formula & system & functional & remark & defect level (0/-1) above EV of silicon [eV] \\
\hline
As on Si's site near the interface of SiO2 on Si(001) (model 3) & 1.6 Å into the amorphous SiO2 from interface 2, at a site bonded to 4 O & HISS & one site in one model; the same calculation in HSE06 missed its lab check & 1.26 \\